{"compound": "Zn(Me-amd)(C2H5) adsorbed on Ir(111)", "system": "Me-amd: N,N'-dimethylacetamidinate", "method": "rev-vdW-DF2", "adsorbate Zn–N bond length [Å]": 2.06}
{"compound": "trimethyl(pyrrolidino)silane adsorbed on W(110), with half a layer of O in threefold hollows (2×1)", "system": "coverage 0.88 per nm², intact", "method": "r2SCAN+rVV10", "Bader net charge on the adsorbed molecule or its fragments [e]": 0.14, "Δφ upon adsorption [eV]": -0.93}
{"compound": "an N dangling bond (backed by two Si) near the interface of Si3N4 on the polar faces of GaN", "system": "3.3 Å into the amorphous Si3N4 from interface 1, the Ga face, (0001), of GaN against Si3N4, Fermi level at the VBM of GaN, against H2 molecules", "method": "r²SCAN", "remark": "one site in one model; not checked against measurements", "formation energy of the defect in charge state 0 relative to the same site passivated by hydrogen [eV]": 2.37}
{"compound": "SiClI* ⟶ SiCl* + I* at the Ni-terminated (100) facet of δ-phase Ni2Si (lattice constants b < a < c)", "method": "RPBE//rev-vdW-DF2", "remark": "an adsorbate has partly split; the saddle has no imaginary mode on a rigid slab", "forward barrier Ea,fwd, referenced to the adsorbed reactant [eV]": 0.34}
{"compound": "amorphous In-Ga-Zn oxide (In:Ga:Zn = 4:2:3)", "system": "O atom (bonded to 1 Ga and 2 Zn; 2.81 Å from the defect) at interstitial H (charge -1; as a hydroxyl; nearest metals In at 2.6 Å, In at 2.7 Å, In at 2.8 Å, In at 2.8 Å and Zn at 3.1 Å)", "method": "r²SCAN", "remark": "such values missed their lab check; a learned potential made the glass; it may ionize in a larger cell; metals trap two of the electrons, and in HSE06 such forms are almost never as stable as charge +1; includes a lasting rearrangement of the glass", "¹⁷O quadrupolar coupling constant C_Q [MHz]": 4.53, "electric field gradient asymmetry parameter": 0.80}
{"compound": "non-crystalline Ga2O3", "system": "O atom (of a hydroxyl; neighbours Ga at 1.87 Å (which has 4 O), Ga at 1.95 Å (5 O); H at 1.002 Å; 1.0 Å from the defect) at interstitial H (charge +1; as a hydroxyl; nearest metals Ga at 2.4 Å, Ga at 2.4 Å, Ga at 2.7 Å, Ga at 2.7 Å and Ga at 2.7 Å), 1 eV broadening, energy scale calibrated to ZnO's measured peak", "method": "LAK with a full core hole on r2SCAN geometries", "remark": "not checked against measurements; a learned potential made the glass", "maximum cross-section σ_max of the 1st of 3 O K-edge absorption peaks [Mb]": 1.01, "O K-edge XANES peak height (absolute cross section, 2nd of 3 peaks) [Mb]": 1.37, "absolute height of the 3rd of 3 oxygen K-edge absorption peaks [Mb]": 0.36}
{"compound": "BF3 adsorbate on a clean TiN(100) substrate", "system": "coverage 0.86 per nm², intact", "method": "rev-vdW-DF2", "d_min(B_ads-N_surf) [Å]": 1.54}
{"compound": "adsorbed CH2C(CH2)N on Si-terminated CoSi2(111)", "method": "RPBE//rev-vdW-DF2", "remark": "the same calculation in rev-vdW-DF2 missed its lab check", "E_f [CH4(g)/NH3(g)/H2(g) reference] [eV]": 4.32}
{"compound": "α-cristobalite SiO2 (101) with silanol number αOH = 4.9 nm⁻² (single silanols)", "system": "C atom (in a molecule with no bond to the surface; bonded to 3 H and O) of intact adsorbed Hf(MeCp)2Me(OMe), coverage 0.61 per nm²", "method": "r2SCAN+rVV10", "length of the C–H bond [Å]": 1.09, "length of the C–O bond [Å]": 1.42, "Δz above the uppermost heavy atom of the adsorbate-free surface [Å]": 2.4}
{"compound": "homogeneous gas reaction in which AlH(CH3)2 and SiH2I2 swap ligands to yield Al(CH3)2I and SiH3I", "method": "transition-state theory with Eckart tunneling on ωB97M-V//ωB97X-D3(BJ)", "remark": "not checked against measurements; overstated, as the saddle lies below the reactants", "decadic logarithm of the fraction of reactive collisions in the infinite-pressure limit at 100 °C": -6.0, "decadic logarithm of the fraction of reactive collisions in the infinite-pressure limit at 200 °C": -5.9, "decadic logarithm of the fraction of reactive collisions in the infinite-pressure limit at 300 °C": -5.8, "decadic logarithm of the fraction of reactive collisions in the infinite-pressure limit at 400 °C": -5.8}
{"compound": "orthorhombic LaNi2AsN", "space_group": "Cmcm", "system": "r2SCAN structure, axes a < c < b", "method": "r2SCAN+SOC + Boltzmann transport with a constant relaxation time", "remark": "the same calculation in r2SCAN missed its lab check on Hall coefficients for a constant mean free path; a component's sign depends on the scattering that is assumed", "ordinary RH at 295 K (H ∥ a, low-field limit, negative if electron-like) [×10⁻¹⁰ m³/C]": 0.014, "ordinary RH (B ∥ b, B → 0, 295 K) [×10⁻¹⁰ m³/C]": 1.13, "ordinary weak-field Hall coefficient at 295 K with the field along the c axis (negative for electron-like carriers) [×10⁻¹⁰ m³/C]": -2.46, "directional mean of the ordinary Hall coefficient for ωcτ ≪ 1 at 295 K (RH < 0 for electrons) [×10⁻¹⁰ m³/C]": -0.439}
{"compound": "zinc blende ZnTe", "system": "substitutional tin on the zinc site", "method": "r2SCAN+rVV10 with HSE06 band edges", "zero-phonon transition energy for electron capture by the q = +1 defect [eV]": 1.28, "reorganisation energy λ for electron capture by a centre of charge +1 [eV]": 0.46, "luminescence band width at room temperature for capture of an electron by the defect with charge +1 [eV]": 0.37}
{"compound": "monoclinic ZrO2(-111), hydroxylated (4.5 bridging OH per nm²)", "system": "bis(ethylcyclopentadienyl)ruthenium adsorbed on a full inhibitor layer of acetylacetone (enol) (bound by Hacac + OH* → C5H7O2* + H2O; 3.0 per nm²), 1.33 nm² cell", "method": "optB88-vdW//r2SCAN+rVV10", "remark": "not checked against measurements", "adsorption energy of the intact molecule, negative when bound [eV]": -0.88}
{"compound": "amorphous multicomponent oxide with In, Ga and Zn cations in a mole ratio of 1:1:4", "system": "Zn atom (bonded to 4 O; 2.79 Å from the defect) at interstitial H (charge +1; as a hydroxyl; nearest metals Zn at 2.3 Å, Zn at 2.4 Å, Zn at 2.5 Å, Zn at 2.6 Å and In at 2.7 Å)", "method": "LAK on r2SCAN geometries", "remark": "such values missed their lab check; a learned potential made the glass; the sign means little, as η is near 1", "⁶⁷Zn NQCC (C_Q) [MHz]": 9.1}
{"compound": "HBr-adsorbed AlN(10-10) (surface density 6.5 HBr nm⁻², no preadsorbed species)", "system": "0.93 nm² cell", "method": "RPBE//r2SCAN+rVV10", "vacuum-level shift ΔE_vac from the unmodified surface, with the slab-interior potential as reference [eV]": 2.04}
{"compound": "amorphous Si3N4 with 4.3 NH2 and 4.3 NH per nm²", "system": "reaction N-H* + TaCl5 → N-TaCl4* + HCl, 1.16 nm² cell, gas at 10 Pa", "method": "transition-state theory on HSE06-D3(BJ)//r2SCAN+rVV10", "remark": "not checked against measurements; its edge-sharing tetrahedra may be unusually reactive; one patch of a glass that a learned potential made; the adsorbed by-product has given its proton to another atom; the slab has a lower form", "−kB d ln k_des/d(1/T) of the gaseous product at 250 °C [eV]": 0.64, "log10 k_des (k_des in s⁻¹) for the gaseous product at 250 °C": 10.0}